Calculated properties

At the r2SCAN+rVV10 level, GeSb2Se7 (P1) shows an average volume per atom of 29.0 Å³ per atom.
According to r2SCAN+rVV10, As6F6 (R-3m) has an average volume per atom of 20.1 Å³ per atom.
At the DFT (r2SCAN) level, Fe3Co (P4/mmm) shows an average volume per atom of 11.5 Å³ per atom.
According to DFT (r2SCAN), Co2IrB (Cmcm) has an average volume per atom of 10.3 Å³ per atom.